First-principles data

Formula; Case; Functional; Remark; Binding energy Eb of the carbon 1s level with respect to the vacuum level of the surface without adsorbates (calibrated to one measured line) [eV]
α-cristobalite SiO2(101) with 4.9 Q³ silanols/nm²; "C atom (bonded to 2 H, O and C; one of 5 alike) of intact adsorbed Ta(OEt)5, coverage 0.61 × 10¹⁴ cm⁻²"; PBEsol ΔSCF on r²SCAN+rVV10 geometries; its lab check passed, but had no case like this; 291.35